DFT results

Compound; Symmetry; Method; Remark; Result; experiment
K2LiCdCl5; Cmc2_1; r2SCAN+rVV10; -; "field gradient Vzz (Li) 0.123 ×10²¹ V/m²; field gradient's asymmetry (Li) 0.61; quadrupole coupling size (Li) 0.119 MHz; highest NQR line (Li) 0.063 MHz; field gradient Vzz (Cd) -6.29 ×10²¹ V/m²; field gradient's asymmetry (Cd) 0.66"; -
URh2Ge2; P4/nmm; DFT (r2SCAN); metallic, and in good metals electrons carry most of the heat; "bulk over shear modulus 3.45; longitudinal sound speed 4.39 km/s; transverse sound speed 2.01 km/s; mean sound speed 2.26 km/s; Debye temperature 258 K; minimum lattice thermal conductivity 0.69 W/(m K)"; -
ZrV2Pd8; C2/m; DFT (r2SCAN); -; volume 15.2 Å³ per atom; -
UNi2; P6_3/mmc; DFT (r2SCAN); -; "mean Bader charge (U) 0.96 e; mean Bader charge (Ni) -0.48 e"; -
Sc5Rh; C2/m; DFT (r2SCAN); -; "elastic constant (C44) 41.5 GPa; elastic constant (C55) 35.5 GPa; elastic constant (C66) 39.2 GPa; elastic constant (C15) -3.7 GPa; elastic constant (C25) -12.1 GPa; elastic constant (C35) 11.2 GPa"; -
La2Rh3ZnSn4; P-4m2; DFT (r2SCAN); -; "electrons per atom (filled shells, La 5d) 2.1; band centre from the Fermi level (filled shells, La 5d) -2.17 eV; electrons per atom (filled shells, La 4f) 0.2; band centre from the Fermi level (filled shells, La 4f) -1.47 eV; electrons per atom (filled shells, Rh 4d) 8.5; band centre from the Fermi level (filled shells, Rh 4d) -2.20 eV"; -
Ca3Sn2S7; Pbam; DFT (r2SCAN); -; "electron density of states mass 0.22 m_e; effective density of conduction states at 300 K 2.6e+18 per cm³; distance to the next conduction band 1.06 eV; hole mass 1.0 m_e; hole density of states mass 3.4 m_e; effective density of valence states at 300 K 1.6e+20 per cm³"; -
Tl2ZnPu3O12; P-1; r2SCAN+U; -; magnetisation 0.075 T; -
Ba6AsP2Cl3; C2/m; r2SCAN+rVV10; -; "electron density of states mass 1.1 m_e; effective density of conduction states at 300 K 3e+19 per cm³; distance to the next conduction band 0.46 eV; hole mass 5.0 m_e; hole density of states mass 10 m_e; effective density of valence states at 300 K 8.1e+20 per cm³"; -
CrVO4; Imma; r2SCAN+U; -; "largest spin moment within a sphere 2.37 μB; best other order less best altermagnet -7.3 meV per magnetic atom"; CrVO4 (Cmcm): ordered moment 2.1 μB (for Cr, 4.2 K)
Hf4AlC2S; P-6m2; DFT (r2SCAN); -; "nearest neighbours (Hf–C) 2.27 Å; nearest neighbours (Hf–S) 2.64 Å; nearest neighbours (Hf–Al) 3.00 Å"; -
La8FeIn2; C2/m; DFT (r2SCAN); -; magnetic moment 0.00 μB per atom; -